{"compound": "CdHgZn2Te4", "space_group": "Amm2, No. 38", "method": "r²SCAN", "hole conductivity effective mass (directional harmonic mean) [m_0]": 0.150}
{"compound": "Cs2SrMgI2Br4", "space_group": "I4/mmm", "method": "r²SCAN", "hole conductivity effective mass (directional harmonic mean) [m_0]": 1.208}